First-principles data

Task: estimate the DFT-PBE result for an isolated sheet of Sc2SSeTe (remark: doubtful).
Answer: CBM depth below vacuum 4.5 eV

Q: What does DFT-PBE give for an isolated sheet of AlNbAs2Br2 (remark: doubtful)?
A: The CBM depth below vacuum is 4.9 eV.

Q: What does DFT-PBE give for an isolated sheet of mercurous tungstate?
A: The CBM depth below vacuum is 3.7 eV.

Q: What does DFT-PBEsol give for an isolated sheet of ordered W0.5Mo0.5S2 (+3.2% uniaxial strain along the shortest lattice vector, other dimensions fixed)?
A: The CBM depth below vacuum is 4.3 eV.

Q: What does DFT-PBEsol give for an isolated sheet of indium monosulfide (+0.8% in-plane biaxial strain)?
A: The CBM depth below vacuum is 4.6 eV.

Q: What does PBE+D4 give for an isolated sheet of GaSbSeTe2 (remark: doubtful)?
A: The CBM depth below vacuum is 5.0 eV.

Q: What does DFT-PBE give for an isolated sheet of ordered W0.5Mo0.5O3 (remark: doubtful)?
A: The CBM depth below vacuum is 8.0 eV.

Task: estimate the HSEsol result for a sheet of Ge2S3Se (remark: doubtful: the step to a band edge, which was taken from another method's bands, may not hold here).
Answer: CBM depth below vacuum 5.5 eV

Q: What does DFT-PBE give for an isolated sheet of indium monoselenide (-1% in-plane biaxial strain)?
A: The CBM depth below vacuum is 4.4 eV.

Q: What does LAK give for an isolated sheet of Sc2Pb2S5?
A: The CBM depth below vacuum is 5.5 eV.

Q: What does DFT-PBE give for a sheet of PtPdSe2S2 (+0.8% biaxial strain in its plane) (remark: doubtful: the cell may not be fully relaxed)?
A: The CBM depth below vacuum is 4.4 eV.

Task: estimate the DFT-PBE result for an isolated sheet of hafnium diselenide.
Answer: CBM depth below vacuum 4.9 eV

Q: What does PBE0@PBE give for an isolated sheet of gallium(II) sulfide (using the GaSe cell parameters)?
A: The CBM depth below vacuum is 3.7 eV.

Q: What does DFT-PBEsol give for a sheet of CdI2 (+1% biaxial strain in its plane)?
A: The CBM depth below vacuum is 3.9 eV.

Task: estimate the DFT-PBEsol result for a sheet of GeTe (+2% biaxial strain in its plane).
Answer: CBM depth below vacuum 3.5 eV

Task: estimate the DFT-PBE result for an isolated sheet of Zr2SnPtSe8 (uniaxial strain εxx = -0.8%, x ∥ shortest lattice vector).
Answer: CBM depth below vacuum 5.0 eV

Q: What does DFT (LDA) give for an isolated sheet of zirconium(IV) sulfide (uniaxial strain εxx = -0.75%, x ∥ shortest lattice vector)?
A: The CBM depth below vacuum is 5.6 eV.

Task: estimate the optB88-vdW result for a sheet of Mo2SeTe3 (remark: doubtful).
Answer: CBM depth below vacuum 3.8 eV

Task: estimate the LDA+U result for a sheet of MnCl2.
Answer: CBM depth below vacuum 3.7 eV

Q: What does TPSS give for a sheet of MoSe2 (+2.4% uniaxial strain in its plane, at right angles to a shortest lattice vector)?
A: The CBM depth below vacuum is 4.0 eV.

Q: What does PBE+SOC give for an isolated sheet of MoSSe (remark: doubtful)?
A: The CBM depth below vacuum is 4.3 eV.

Q: What does DFT (LDA) give for a sheet of ScGeSbTe4 (remark: doubtful)?
A: The CBM depth below vacuum is 4.6 eV.

Q: What does DFT-HSE06 give for an isolated sheet of TaOBrI?
A: The CBM depth below vacuum is 3.9 eV.

Q: What does PBE0@PBE give for a sheet of InGaS2 (-1.5% uniaxial strain in its plane, at right angles to a shortest lattice vector) (remark: doubtful)?
A: The CBM depth below vacuum is 3.4 eV.

Task: estimate the DFT-PBE result for an isolated sheet of ordered SnS0.5Se0.25Te0.25 (using the Ge4S2SeTe cell parameters) (remark: doubtful).
Answer: CBM depth below vacuum 3.3 eV

Q: What does DFT-HSE06 give for an isolated sheet of molybdenum ditelluride (+1.5% in-plane biaxial strain)?
A: The CBM depth below vacuum is 3.9 eV.

Task: estimate the DFT-PBEsol result for an isolated sheet of BiSbTe3 (+0.5% in-plane biaxial strain).
Answer: CBM depth below vacuum 4.5 eV

Q: What does DFT-PBE give for an isolated sheet of hafnium trisulfide (+2.4% in-plane biaxial strain)?
A: The CBM depth below vacuum is 4.9 eV.

Task: estimate the HSE06@PBE result for a sheet of WSeTe (+0.75% uniaxial strain along a shortest lattice vector) (remark: doubtful).
Answer: CBM depth below vacuum 3.5 eV

Q: What does DFT-PBE give for an isolated sheet of ordered WSe1.5Te0.5 (remark: doubtful)?
A: The CBM depth below vacuum is 3.3 eV.

Task: estimate the DFT-r2SCAN result for an isolated sheet of SnSc2Te4.
Answer: CBM depth below vacuum 4.5 eV

Q: What does PW91 give for an isolated sheet of SnBrI (remark: doubtful)?
A: The CBM depth below vacuum is 3.7 eV.